Simulation summary

Task: estimate the r2SCAN meta-GGA result for YFe6Ge6 (P6/mmm).
Answer: heat of formation -0.21 eV/atom

Task: estimate the r2SCAN meta-GGA result for Ba7Sr4Ca (C2/m).
Answer: number of 5p electrons per barium atom in filled states 6.0 and EF-referenced center of mass of the occupied Ba 5p partial DOS -14.59 eV